Calculated properties

Formula, Case, Theory, Remark, Isotropic hyperfine coupling to arsenic-75 [MHz], "b(⁷⁵As) (anisotropic hf term, A∥ = a + 2b) [MHz]"
GaAs, "silver on the gallium site (AgGa), charge -1, spin 1/2, about C1 symmetry, nucleus: As with 4 Ga at 2.46 to 2.47 Å, 3.96 Å from the atom with the most spin", DD-PBE0 on HSE06 geometries, sensitive to the k-mesh; the isotropic part lacks core polarization, 19.8, 16.5